{"compound": "ordered MgS0.75Te0.25", "space_group": "Pm", "system": "+2.25% uniaxial strain along [010]", "method": "GGA-PBEsol", "remark": "doubtful", "hole effective mass m_h* harmonically averaged over directions [m₀]": 0.739}
{"compound": "AlBP2", "space_group": "Pmm2", "method": "rev-vdW-DF2", "hole effective mass m_h* harmonically averaged over directions [m₀]": 0.515}
{"compound": "ordered ZnS0.6Se0.4", "space_group": "R3m", "method": "PBEsol+D3(BJ)", "hole effective mass m_h* harmonically averaged over directions [m₀]": 0.356}
{"compound": "GeZrO4", "space_group": "P21/c", "method": "GGA-PBE", "hole effective mass m_h* harmonically averaged over directions [m₀]": 1.941, "energy per atom referenced to the P-4m2 structure [meV/atom]": -151.3}
{"compound": "Hf2GeSiO8", "space_group": "Cmm2", "method": "mBJ", "hole effective mass m_h* harmonically averaged over directions [m₀]": 2.422}
{"compound": "ordered Ga0.4Al0.6As", "space_group": "R3m", "system": "-3% biaxial strain in the (10-10) plane", "method": "GGA-PBE", "hole effective mass m_h* harmonically averaged over directions [m₀]": 0.158, "E(ε) − E(0) [meV/atom]": 19.26, "avg. in-plane stress (+ = tension) [GPa]": -4.442}
{"compound": "Ti2ZrPb3O9", "space_group": "P4mm", "system": "+1.5% biaxial strain in the (001) plane", "method": "GGA-PBE", "hole effective mass m_h* harmonically averaged over directions [m₀]": 0.582}
{"compound": "ScAgKCsCl6", "space_group": "F-43m", "method": "optB88-vdW", "hole effective mass m_h* harmonically averaged over directions [m₀]": 0.866}
{"compound": "MgBaSTe", "space_group": "R3m", "method": "GLLB-SC", "hole effective mass m_h* harmonically averaged over directions [m₀]": 0.564}
{"compound": "AlYO3", "space_group": "Cc", "method": "WC", "remark": "doubtful", "hole effective mass m_h* harmonically averaged over directions [m₀]": 2.548}
{"compound": "InS", "space_group": "P63/mmc", "method": "PBE+D3(BJ)", "hole effective mass m_h* harmonically averaged over directions [m₀]": 0.261, "VRH shear modulus G [GPa]": 16.72, "Young's modulus (Voigt–Reuss–Hill average) [GPa]": 42.59, "second-order elastic constant C11 [GPa]": 75.15, "second-order elastic constant C12 [GPa]": 25.59}
{"compound": "ordered Sc0.25In0.75N", "space_group": "Cm", "system": "+0.8% biaxial strain in the (001) plane", "method": "GGA-PBEsol", "remark": "doubtful", "hole effective mass m_h* harmonically averaged over directions [m₀]": 0.352}
{"compound": "ordered Mg0.25Zn0.75Te", "space_group": "Cm", "method": "PBE+D3", "hole effective mass m_h* harmonically averaged over directions [m₀]": 0.256}
{"compound": "cristobalite-type BPO4", "method": "r2SCAN+D4", "remark": "doubtful", "hole effective mass m_h* harmonically averaged over directions [m₀]": 3.634}
{"compound": "Hf3N2O3", "space_group": "Cmcm", "system": "+1.5% uniaxial strain along [001]", "method": "GGA-PBE", "hole effective mass m_h* harmonically averaged over directions [m₀]": 0.932, "E(ε) − E(0) [meV/atom]": 2.362, "stress along the uniaxial loading direction (positive for tension) [GPa]": 3.706}
{"compound": "vacancy-ordered double perovskite Cs2SnCl6", "space_group": "Fm-3m", "method": "optB88-vdW", "remark": "doubtful", "hole effective mass m_h* harmonically averaged over directions [m₀]": 1.618}
{"compound": "TiZrPb2O6", "space_group": "Pmm2", "system": "-1.2% biaxial strain in the (010) plane", "method": "LDA", "remark": "doubtful", "hole effective mass m_h* harmonically averaged over directions [m₀]": 0.469}
{"compound": "InCsO2", "space_group": "P63/mmc", "system": "at 16 GPa", "method": "r²SCAN", "hole effective mass m_h* harmonically averaged over directions [m₀]": 1.221}
{"compound": "SiO2", "space_group": "C2/c", "system": "-4.5% uniaxial strain along [010], other dimensions held", "method": "GLLB-SC", "remark": "doubtful", "hole effective mass m_h* harmonically averaged over directions [m₀]": 4.325}
{"compound": "Hf2ZrSnO8", "space_group": "P1", "system": "+0.8% uniaxial strain along [001]", "method": "vdW-DF-C09", "remark": "doubtful", "hole effective mass m_h* harmonically averaged over directions [m₀]": 2.518}
{"compound": "HfSe2", "system": "sheet", "method": "GGA-PBEsol", "hole effective mass m_h* harmonically averaged over directions [m₀]": 0.165}
{"compound": "Zn5S2Se2Te", "space_group": "I-4m2", "method": "SCAN", "remark": "doubtful", "hole effective mass m_h* harmonically averaged over directions [m₀]": 0.338}
{"compound": "K2NiF4-type TiSr2O4", "system": "+2% biaxial strain in the (110) plane, other dimensions held", "method": "PW91", "remark": "doubtful", "hole effective mass m_h* harmonically averaged over directions [m₀]": 1.545}
{"compound": "Al6P5As", "space_group": "Cm", "method": "GGA-PBEsol", "hole effective mass m_h* harmonically averaged over directions [m₀]": 0.355}